DFT results

YCI (C2/m), sheet, 1 layer by DFT-PBEsol => workfunction 4.45 eV
Ga3As2Sb (P3m1, No. 156), bismuth-on-antimony substitution (Bi_Sb) (site 1 of 2), 1 in 6 by DFT-PBE => lattice constant a 4.196 Å, c lattice constant 20.58 Å, average nearest-neighbor distance at the 4-coordinate dopant site 2.707 Å, ΔV/V (per-atom volumes) 0.669 %
tantalum molybdenum carbide (TaMoC2) (P-6m2, No. 187), neutral hydrogen interstitial (H_i), 36-atom cell by DFT-PBE => largest atomic shift in the host crystal 0.057 Å
CoNiSi4 (P4/mmm), Fe substituting for Co, 1 in 4 by DFT-PBE => density of states within about 0.4 eV of the Fermi energy 0.243 states/eV per atom
Hf3S5Te (R3, No. 146), two-dimensional crystal, 2 layers by DFT (LDA) (remark: doubtful) => electron affinity χ 5.30 eV
B6P5N, two-dimensional crystal by DFT-PBEsol (remark: doubtful: the cell and its end members may not have kept one structure) => mixing enthalpy ΔH_mix with respect to BN and BP in the same 2D structure 151.5 meV atom⁻¹
niobium chromium manganese phosphide (Nb2CrMnP2) (Pmn21, No. 31), (100) slab, 7.0 Å film by DFT-PBEsol => surface energy 2.78 J m⁻²
tungsten molybdenum silicide (W2MoSi6), (001)-oriented film, about 10 Å thick ({100} on the underlying tetragonal axes), with Hf for the outermost W by DFT (LDA) (remark: doubtful) => workfunction 4.46 eV